First-principles data

Task: estimate the DFT-r2SCAN result for BaAlH5 (space group Pna2_1).
Answer: V/N 11.7 Å^3/atom

Task: estimate the DFT-r2SCAN result for Hg2CdF4 (space group P4/nmm).
Answer: net magnetization 0.00 μB per atom

Task: estimate the DFT-r2SCAN result for Gd2ONF (space group P3m1).
Answer: ΔE_f -3.08 eV per atom

Task: estimate the DFT-r2SCAN result for NaWO3 (space group Im-3).
Answer: crystal density 7.37 g/cm³, E_compound − E_competing phases -2 meV per atom, cohesive energy 5.81 eV per atom and D(E_F) 0.21 per eV per atom

Q: What does r²SCAN+rVV10 give for LiNbO3-type zinc tin trioxide (space group R3c)?
A: The net magnetization is 0.00 μB per atom.

Task: estimate the DFT-r2SCAN result for NaSiH3 (space group R3m).
Answer: crystal density 1.24 g/cm³ and cohesive energy 2.60 eV per atom

Q: What does DFT-r2SCAN give for YbCuAs (space group P6_3/mmc) (spin polarization neglected)?
A: The crystal density is 9.05 g/cm³, the cohesive energy is 3.89 eV per atom and the D(E_F) is 0.30 per eV per atom.

Task: estimate the DFT-r2SCAN result for MgTiNi2H6 (space group Amm2).
Answer: V/N 7.2 Å^3/atom

Task: estimate the r²SCAN+rVV10 result for PbZn2SnO6 (space group R3).
Answer: crystal density 7.86 g/cm³, E_compound − E_competing phases 42 meV per atom and cohesive energy 4.22 eV per atom

Q: What does DFT-r2SCAN give for Ni2CuSb (space group Fm-3m)?
A: The net magnetization is 0.00 μB per atom.

Q: What does r²SCAN+U give for KCrCl3 (space group Ibam)?
A: The calculated energy gap is 0.11 eV.

Task: estimate the DFT-r2SCAN result for LuRhPtSi (space group Cmcm).
Answer: net magnetization 0.00 μB per atom